According to DFT-PBEsol, In2TaAsO8 (Cmmm, No. 65) has an atomic volume of 12 Å3/atom.